DFT results

## RuAl(110) + 1.0 Br/nm² (adsorbed on the bare surface), in-plane supercell area: 1.00 nm2
r2SCAN+rVV10 results
remark: from a provisional projection; r2SCAN+rVV10's magnetism here may be an artefact
avg. ICOHP (Ru–Al back bonds, intact), before modification, surface Ru binding 1 added Br: -1.94 eV
average Ru-Al back-bond ICOHP after surface modification (unbroken bonds, surface Ru with 1 added Br): -1.82 eV

## otherwise bare amorphous Al₂O₃ slab carrying 14.4 adsorbed HCl per nm², in-plane supercell area: 1.11 nm2
r2SCAN+rVV10 results
remark: a rebuilt layer, which a real surface needn't reach; from a provisional projection; one patch of a glass that a learned potential made
average ICOHP of the intact O–Al back bonds before surface modification (lifted surface O bonded to 1 added H): -6.35 eV
ICOHP on the modified surface averaged over the intact backbonds to Al neighbors of a raised surface O bearing 1 added H: -5.22 eV

## initially bare Al(111), after adsorbing 14.5 H per nm², 0.83 nm² cell
r2SCAN+rVV10 results
remark: a rebuilt layer, which a real surface needn't reach; from a provisional projection
average ICOHP of the intact Al–Al back bonds before surface modification, for a lifted surface Al that binds 4 added H: -2.21 eV
post-modification mean ICOHP of intact back-bonds to Al, for lifted surface Al bonded to 4 added H: -0.70 eV

## NiAl(110) + 4.3 N/nm² (adsorbed on the bare surface), in-plane supercell area: 0.92 nm2
r2SCAN+rVV10 results
remark: a rebuilt layer, which a real surface needn't reach; from a provisional projection
avg. ICOHP (Ni–Al back bonds, intact), before modification, surface Ni binding 1 added N: -1.55 eV
average Ni-Al back-bond ICOHP after surface modification (unbroken bonds, surface Ni with 1 added N): -1.24 eV